Hf2ZrO (Pnna, orthorhombic), (110) facet, 9.4 Å thin film / HSE06 / density of states within about 0.2 eV of the Fermi level: 0.518 states/eV per atom
Y2IrGa3 (P63/mmc), (10-10) surface, 4.7 Å film / PBEsol / density of states within about 0.2 eV of the Fermi level: 0.869 states/eV per atom
Hf2Ta3Si4 (P21/c), (100) surface, 12.8 Å film / PBEsol (remark: doubtful: the average over energy may be far from the value at the Fermi level itself, and can even change the other way) / density of states within about 0.2 eV of the Fermi level: 0.397 states/eV per atom
MnNiSn (F-43m, cubic), (110) facet, 10.2 Å thin film / optB86b-vdW / density of states within about 0.2 eV of the Fermi level: 0.560 states/eV per atom / largest spin moment on one atom: 3.783 μB
IrNiO4, (010) thin film, approximately 12 Å in thickness, {110}-oriented with respect to the parent tetragonal axes / r²SCAN / density of states within about 0.2 eV of the Fermi level: 0.459 states/eV per atom / spin polarisation near the Fermi level: 3.02 % / largest spin moment on one atom: 1.379 μB
BaRhPt2Ga4 (R-3m, rhombohedral) / BEEF-vdW / density of states within about 0.2 eV of the Fermi level: 0.490 states/eV per atom
HfTaAu (P4/nmm, tetragonal), (100) facet, 8.6 Å thin film / HSE06 / density of states within about 0.2 eV of the Fermi level: 0.618 states/eV per atom
Sc4Co2Cu (R-3m, rhombohedral), (10-11) facet, 11.2 Å thin film / PBEsol / density of states within about 0.2 eV of the Fermi level: 0.838 states/eV per atom
SrScP, (100) thin film, thickness: approx. 10 Å, indexing: ordered cell, substitution: Y for outermost Sc / EV93 / density of states within about 0.2 eV of the Fermi level: 0.752 states/eV per atom
TaW4 (I4/m, tetragonal), (100) facet, 17.8 Å thin film / LDA / density of states within about 0.2 eV of the Fermi level: 0.631 states/eV per atom
CoPt, (001) thin film, around 7 Å in thickness / r²SCAN / density of states within about 0.2 eV of the Fermi level: 0.988 states/eV per atom / spin polarisation near the Fermi level: -67.55 % / largest spin moment on one atom: 2.076 μB
Zr6C3O2 (C2/m), (110) surface, 9.4 Å film / HSE06 / density of states within about 0.2 eV of the Fermi level: 0.336 states/eV per atom
CaBSi (P-6m2, hexagonal), (11-20) facet, 10.6 Å thin film / HISS / density of states within about 0.2 eV of the Fermi level: 0.278 states/eV per atom
CeRuSn (C2/m) / N12 / density of states within about 0.2 eV of the Fermi level: 1.971 states/eV per atom
MgZrSb (I4/mmm, tetragonal), (001) facet, 22.1 Å thin film / LDA (VWN) / density of states within about 0.2 eV of the Fermi level: 0.501 states/eV per atom
MgGa2 (I4/mmm, tetragonal), (110) facet, 4.3 Å thin film / GAM (remark: doubtful) / density of states within about 0.2 eV of the Fermi level: 0.512 states/eV per atom
Ti2O3, (11-20) thin film, roughly 8 Å in thickness, outermost O sites occupied by Se / LDA / density of states within about 0.2 eV of the Fermi level: 0.543 states/eV per atom
TaPt (Cmcm, orthorhombic) / N12 / density of states within about 0.2 eV of the Fermi level: 0.906 states/eV per atom / mean Fermi velocity: 3.108 10⁵ m/s
Zr2ZnN (Cmcm, orthorhombic) / PBEsol / density of states within about 0.2 eV of the Fermi level: 0.494 states/eV per atom
Mg4CuZn (I422, tetragonal), (100) facet, 16.4 Å thin film / HSE12s (remark: doubtful) / density of states within about 0.2 eV of the Fermi level: 0.381 states/eV per atom
Ni2Si (Fm-3m), (111) surface, 9.1 Å film / r²SCAN / density of states within about 0.2 eV of the Fermi level: 0.464 states/eV per atom
RuBiO4 (P2_1/c, monoclinic), (001) facet, 7.3 Å thin film / r²SCAN / density of states within about 0.2 eV of the Fermi level: 0.519 states/eV per atom
CaLa2Cu2O6 (I4/mmm, tetragonal), (101) facet, 7.4 Å thin film / r2SCAN+D3(BJ) / density of states within about 0.2 eV of the Fermi level: 0.438 states/eV per atom
Ag7Cu2 (P-1, triclinic) / HISS / density of states within about 0.2 eV of the Fermi level: 0.202 states/eV per atom